First-principles data

| formula | symmetry | theory | result |
|---|---|---|---|
| AgIn$_{3}$As$_{2}$Te$_{2}$ | P$\bar{4}$m2 | r2SCAN+rVV10 | bulk modulus K 52 GPa |
| TiCoPt intermetallic | Pmmn | r2SCAN | largest atom-resolved magnetic moment 1.76 μ_B; net magnetization 0.00 T; magnitude of the spin polarisation P at the Fermi energy 0.00 %; energy of the lowest non-ferromagnetic order relative to the ferromagnetic state -6 meV per magnetic atom |